{"formula": "Ga7AlAs8", "sg": "F-43m", "case": "Bi on Ga's site, an ordered alloy, on the 4a site with 4 As neighbours at a mean 2.46 Å", "xc": "HSE06 hybrid DFT", "highest stable charge state [e]": 2, "lowest stable charge state [e]": 0.00}
{"formula": "ordered In₀.₂₅Al₀.₇₅As", "sg": "P-43m, cubic", "case": "Ti substituting for In, an ordered alloy", "xc": "r²SCAN with HSE06 band edges", "remark": "this method missed its lab check", "highest stable charge state [e]": 1, "lowest stable charge state [e]": -1}
{"formula": "ordered GeSe₀.₇₅S₀.₂₅", "sg": "P-1, triclinic", "case": "Zn substituting for Ge, an ordered alloy, on the 2i site with 1 S + 2 Se neighbours at a mean 2.53 Å", "xc": "DD-RSH-CAM", "remark": "a charge may not be stable", "highest stable charge state [e]": 0.00, "lowest stable charge state [e]": -2}
{"formula": "MgZn3Se4", "sg": "P-43m", "case": "Sb on Mg's site, an ordered alloy", "xc": "r²SCAN with HSE06 band edges", "remark": "a charge may not be stable", "highest stable charge state [e]": 3}
{"formula": "ordered Ga₀.₂₅Al₀.₇₅P", "sg": "P-43m, cubic", "case": "Fe at an interstitial site, an ordered alloy", "xc": "r²SCAN with HSE06 band edges", "remark": "a lower state may be missing; a charge may not be stable", "highest stable charge state [e]": 3}
{"formula": "ordered Ga₀.₁₂₅Al₀.₈₇₅N", "sg": "Cm, monoclinic", "case": "Bi substituting for Al, an ordered alloy, on the 4b site with 4 N neighbours at a mean 1.89 Å", "xc": "DD-RSH-CAM", "highest stable charge state [e]": 2, "lowest stable charge state [e]": -2}
{"formula": "AlSb", "sg": "F-43m", "case": "Ca on Al's site", "xc": "HSE06 hybrid DFT", "remark": "not checked against measurements", "highest stable charge state [e]": 0.00, "lowest stable charge state [e]": -1}
{"formula": "InAl3P4", "sg": "P-43m", "case": "Zr on Al's site, an ordered alloy", "xc": "DD-RSH-CAM", "remark": "a further charge may be stable; this method missed its lab check", "highest stable charge state [e]": 1, "lowest stable charge state [e]": 0.00}
{"formula": "ordered Ga₀.₇₅Al₀.₂₅P", "sg": "P-43m, cubic", "case": "C substituting for Ga, an ordered alloy", "xc": "r²SCAN with HSE06 band edges", "remark": "this method missed its lab check", "highest stable charge state [e]": 1, "lowest stable charge state [e]": -1}
{"formula": "tetragonal BaTiO3", "sg": "P4mm", "case": "Pb on Ti's site", "xc": "r²SCAN with HSE06 band edges", "remark": "the perfect host is probably unstable at 0 K", "highest stable charge state [e]": 0.00, "lowest stable charge state [e]": -2}
{"formula": "ordered Ga₀.₅Al₀.₅Sb", "sg": "P-4m2, tetragonal", "case": "Pt substituting for Ga, an ordered alloy", "xc": "HSE06 hybrid DFT", "remark": "a lower state may be missing; a charge may not be stable", "highest stable charge state [e]": 1}
{"formula": "ordered ZnSe₀.₂₅S₀.₇₅", "sg": "P-43m, cubic", "case": "Ga substituting for Zn, an ordered alloy", "xc": "DD-RSH-CAM", "remark": "a further charge may be stable; this method missed its lab check", "highest stable charge state [e]": 1, "lowest stable charge state [e]": -1}
{"formula": "hexagonal La2O3", "sg": "P-3m1", "case": "interstitial Co", "xc": "r²SCAN with HSE06 band edges", "remark": "a lower state may be missing; the carriers may be the host's own; a charge may not be stable; a further charge may be stable", "highest stable charge state [e]": 5}
{"formula": "rhombohedral dibismuth tritelluride", "sg": "R-3m, rhombohedral", "case": "vanadium substituting for Bi", "xc": "HSE06 hybrid DFT", "remark": "this method missed its lab check", "highest stable charge state [e]": 0.00, "lowest stable charge state [e]": -1}
{"formula": "BiSbTe₃", "sg": "P2/m, monoclinic", "case": "Nb substituting for Bi, an ordered alloy", "xc": "r²SCAN+rVV10 with HSE06 band edges", "remark": "a charge may not be stable; a further charge may be stable; this method missed its lab check", "highest stable charge state [e]": 2, "lowest stable charge state [e]": -1}
{"formula": "rhombohedral dibismuth triselenide", "case": "Mn at an interstitial site", "xc": "r²SCAN+rVV10 with HSE06 band edges", "remark": "a lower state may be missing; a further charge may be stable; this method missed its lab check", "highest stable charge state [e]": 2, "lowest stable charge state [e]": 1}
{"formula": "Ge4SeS3", "sg": "P-1", "case": "Li on Ge's site, an ordered alloy, on the 2i site with 3 S neighbours at a mean 2.44 Å", "xc": "HSE06 hybrid DFT", "remark": "not checked against measurements", "highest stable charge state [e]": 0.00, "lowest stable charge state [e]": -1}
{"formula": "α-germanium", "case": "Ta at a substitutional site", "xc": "HSE06 hybrid DFT", "remark": "a further charge may be stable; this method missed its lab check", "highest stable charge state [e]": 0.00, "lowest stable charge state [e]": -1}
{"formula": "zinc-blende ZnS", "sg": "F-43m, cubic", "case": "Ni substituting for Zn", "xc": "DD-RSH-CAM", "remark": "this method missed its lab check", "highest stable charge state [e]": 0.00, "lowest stable charge state [e]": -1}
{"formula": "Al₇BN₈", "sg": "Cm, monoclinic", "case": "Pd substituting for Al, an ordered alloy, on the 4b site with 4 N neighbours at a mean 1.90 Å", "xc": "DD-RSH-CAM", "highest stable charge state [e]": 4, "lowest stable charge state [e]": -3}
{"formula": "alpha-gallium sesquioxide", "sg": "R-3c, rhombohedral", "case": "Ce substituting for Ga", "xc": "DD-RSH-CAM", "remark": "the carriers may be the host's own; a charge may not be stable; a further charge may be stable; not checked against measurements", "highest stable charge state [e]": 2}
{"formula": "galena (lead monosulfide)", "sg": "Fm-3m, cubic", "case": "Rh substituting for Pb", "xc": "DD-RSH-CAM", "remark": "this method missed its lab check", "highest stable charge state [e]": 1}
{"formula": "3R-indium(II) selenide", "case": "Ni at an interstitial site", "xc": "DD-RSH-CAM", "remark": "a lower state may be missing; a further charge may be stable; this method missed its lab check", "highest stable charge state [e]": 2, "lowest stable charge state [e]": 0.00}
{"formula": "cubic SrTiO3", "sg": "Pm-3m", "case": "Gd on Sr's site", "xc": "r²SCAN with HSE06 band edges", "remark": "a further charge may be stable; this method missed its lab check", "highest stable charge state [e]": 1, "lowest stable charge state [e]": 0.00}
{"formula": "Dy2O3", "sg": "Ia-3", "case": "Cu on Dy's site, on the 8a site with 6 O neighbours at a mean 2.28 Å", "xc": "DD-RSH-CAM", "remark": "the carriers may be the host's own; a charge may not be stable; this method missed its lab check", "highest stable charge state [e]": 2}
{"formula": "2H-molybdenum(IV) selenide", "case": "Pb substituting for Mo", "xc": "r²SCAN+rVV10 with HSE06 band edges", "remark": "a further charge may be stable; a charge may not be stable", "highest stable charge state [e]": 1}
{"formula": "ordered Hf₀.₅Zr₀.₅O₂", "sg": "P-1, triclinic", "case": "Gd substituting for Hf, an ordered alloy", "xc": "r²SCAN with HSE06 band edges", "remark": "a further charge may be stable; this method missed its lab check", "highest stable charge state [e]": 1, "lowest stable charge state [e]": -1}
{"formula": "rock-salt lead monoselenide", "case": "Ru at an interstitial site", "xc": "r²SCAN+rVV10 with HSE06 band edges", "remark": "a lower state may be missing; a charge may not be stable; this method missed its lab check", "highest stable charge state [e]": 3}
{"formula": "orthorhombic diantimony triselenide", "sg": "Pnma, orthorhombic", "case": "Ca substituting for Sb, on the 4c site with 6 Se neighbours at a mean 2.95 Å", "xc": "HSE06 hybrid DFT", "remark": "not checked against measurements", "highest stable charge state [e]": 1, "lowest stable charge state [e]": -1}
{"formula": "MgZnSe2", "sg": "P-4m2", "case": "Y on Mg's site, an ordered alloy", "xc": "r²SCAN+rVV10 with HSE06 band edges", "remark": "this method missed its lab check", "highest stable charge state [e]": 1, "lowest stable charge state [e]": 0.00}
{"formula": "ordered In₀.₅Al₀.₅P", "sg": "P-4m2, tetragonal", "case": "Ni at an interstitial site", "xc": "HSE06 hybrid DFT", "remark": "a lower state may be missing; a further charge may be stable; this method missed its lab check", "highest stable charge state [e]": 1, "lowest stable charge state [e]": 0.00}
{"formula": "ordered Sc₀.₁₂₅Al₀.₈₇₅N", "sg": "Cm, monoclinic", "case": "Mn substituting for Sc, an ordered alloy", "xc": "HSE06 hybrid DFT", "remark": "this method missed its lab check", "highest stable charge state [e]": 2, "lowest stable charge state [e]": -1}